Crystal	Symmetry	System	Method	Remark	Result
AgCu3Zn4	P4/mmm	neutral Zn-on-Cu antisite (site 3 of 3), 32-atom cell	DFT-r2SCAN	-	mean density of states in a window of roughly ±0.4 eV centred on EF 0.243 states/eV per atom
orthorhombic MgY3Ir2RhZn2 (0 1 0)	Amm2	d_slab = 12.3 Å	DFT-r2SCAN	-	work function φ 2.94 eV
tetragonal Zr2MoAu (1 1 0)	P4/mmm	d_slab = 7.2 Å	r2SCAN+SOC	doubtful: it includes the strain energy of another functional's geometry	surface energy γ 1.89 J/m^2
orthorhombic Ba2Ga3Sn	Pmm2	Sb-on-Sn substitution (SbSn), 1 out of 4	DFT-r2SCAN	-	mean density of states in a window of roughly ±0.4 eV centred on EF 0.421 states/eV per atom
RbScO2	-	(110)-oriented film, ≈10-Å-thick layer with the outermost Rb substituted by Na, indices in the ordered crystal's lattice basis	DFT-PBEsol	-	average nearest-neighbor distance 2.079 Å; vertical height h between the lowest and highest atoms 8.768 Å; distance from a substituent to the closest unsubstituted atom of the slab 2.202 Å
LaPTe	Pnma	(010) surface, 8.0 Å film	r2SCAN+D4	-	valence band maximum below the vacuum level 4.54 eV
orthorhombic SnSiGe2	Pmc21	Sb-on-Sn substitution (SbSn) (site 1 of 2), 1 out of 8	DFT-HSE06	doubtful	substitutional energy 0.70 eV
monoclinic La3NOS2	C2/m	-	vdW-DF	doubtful	harmonic mean of the directional hole effective masses 3.111 m0
Sr2RuH6	Fm-3m	(111) surface, 13.0 Å film	DFT-PBEsol	-	valence band maximum below the vacuum level 3.38 eV
NbNi8	I4/mmm	-	DFT-HSE06	-	calculated Eg 0.00 eV
hexagonal Hf3Ir2CuAl3 (10-10)	P-62m	d_slab = 6.2 Å	DFT-PBEsol	doubtful	mean density of states in a window of roughly ±0.2 eV centred on EF 0.683 states/eV per atom
MnFeAs	F-43m	Mo substituting for Mn, 1 in 8	SevenNet-l3i5 (machine-learned potential)	-	substitutional energy 0.29 eV
trigonal LaCuGa	P31m	neutral H in an interstitial position (H_i), 27-atom host supercell	DFT-PBEsol	-	mean density of states in a window of roughly ±0.4 eV centred on EF 0.536 states/eV per atom
rhombohedral CuBiS2 (11-20)	R-3m	d_slab = 4.2 Å	DFT-HSE06	-	electron affinity (EA) 2.90 eV
cubic Sr2Ca6Ir	Fm-3m	-	DFT-r2SCAN	doubtful	mean density of states in a window of roughly ±0.2 eV centred on EF 0.722 states/eV per atom
tetragonal TiRu4Ge3 (1 0 0)	I4/mmm	d_slab = 10.6 Å	r2SCAN+SOC	doubtful	mean density of states in a window of roughly ±0.2 eV centred on EF 0.466 states/eV per atom
tetragonal CuAu3In8	P422	-	DFT-r2SCAN	-	bulk elastic modulus 75 GPa
tetragonal MgCdTaPd9	I4/mmm	-	r2SCAN+D3(BJ)-ATM	doubtful: it includes the strain energy of another functional's geometry	enthalpy of formation -0.46 eV/atom
cubic HfTiZn2	Fm-3m	neutral missing Hf atom (VHf), 32-atom cell, μi = μi(pure element)	DFT-r2SCAN	-	formation energy 1.85 eV
tetragonal Ti4MoIr5 (1 1 0)	P4/mmm	d_slab = 6.1 Å	DFT-HSE06	-	work function φ 4.49 eV
CaO2	Pna21	(100) surface, 3.5 Å film	DFT-r2SCAN	-	surface energy γ 1.00 J/m^2
Cs2NaTiBr6	-	(110) film, about 8 Å thick, with Cl for the outermost Br	DFT-r2SCAN	-	electron affinity (EA) 3.75 eV
trigonal In2GeSTe2 (11-20)	P3m1	d_slab = 8.3 Å	DFT-PBEsol	-	average nearest-neighbor distance 2.675 Å; extent of the slab's atomic coordinates along the surface normal 7.343 Å; minimum distance between any two atoms 2.387 Å
monoclinic H4MnO2Cl2	C2/m	S-on-Cl substitution (SCl), 1 out of 8	DFT-PBEsol	not the ground state; doubtful: the cell isn't fully relaxed	total spin magnetic moment of the cell 19 Bohr magnetons; maximum atom-resolved spin moment 4.446 Bohr magnetons
triclinic Nb2W2S5Se3	P1	Br-on-Se substitution (BrSe) (site 1 of 3), 1 out of 6	rVV10	-	mean density of states in a window of roughly ±0.4 eV centred on EF 0.429 states/eV per atom
monoclinic Mg3In2SnO8	Cm	neutral missing O atom (VO) (site 2 of 8), 28-atom cell, μi = μi(pure element)	DFT-HSE06	-	formation energy 4.54 eV
tetragonal Y3TaPt12	P4/mmm	-	r2SCAN-L	-	mean density of states in a window of roughly ±0.4 eV centred on EF 0.473 states/eV per atom
Cs2Li2ZrSe4	C222	-	DFT-r2SCAN	-	lattice parameter along the a axis 6.382 Å; b-axis length 14.33 Å; cell parameter along the c axis 6.369 Å
trigonal Al2BP2As (11-20)	P3m1	d_slab = 3.7 Å	DFT (LDA)	-	valence band maximum below the vacuum level 5.80 eV
Zr3Pd2In	P4/mmm	neutral Pd vacancy, 24-atom cell	AM05	-	mean density of states in a window of roughly ±0.4 eV centred on EF 0.970 states/eV per atom
monoclinic Ti5In6	C2/m	Ta-on-Ti substitution (TaTi) (site 2 of 3), 1 out of 15	DFT-PBEsol	-	substitutional energy 1.18 eV
monoclinic Ti5NbC3	C2/m	Hf-on-Ti substitution (HfTi) (site 2 of 4), 1 out of 20	r2SCAN+SOC	-	mean density of states in a window of roughly ±0.4 eV centred on EF 0.560 states/eV per atom